DFT results

compound & system & theory & remark & log10 of the site-normalised net rate (s⁻¹) at 150 °C, parallel reactions not considered & log10 of the site-normalised net rate (s⁻¹) at 250 °C, parallel reactions not considered & log10 of the site-normalised net rate (s⁻¹) at 350 °C, parallel reactions not considered \\
\hline
SiOCH model surface of methylated a-SiO2 (2.8 Si-CH3/nm², 1.4 OH/nm²) & reaction O-H* + Ru(chd)(CO)3 → O-Ru(CO)3(chd·H)* (Ru(chd)(CO)3 = tricarbonyl(1,3-cyclohexadiene)ruthenium) at a full inhibitor layer of acetic acid (bound by AcOH + OH* → C2H3O2* + H2O; 0.7 per nm²), 1.45 nm² supercell, gas pressure 10 Pa & transition-state theory on ωB97M-V//r2SCAN+rVV10 & not checked against measurements; a higher saddle may lie on the way; an unconfirmed saddle; one patch of a glass that a learned potential made; the product can fall back, so it assumes a further step that takes 1 s; the slab may have a lower form; with estimated vibrations & -38.4 & -34.1 & -31.1 \\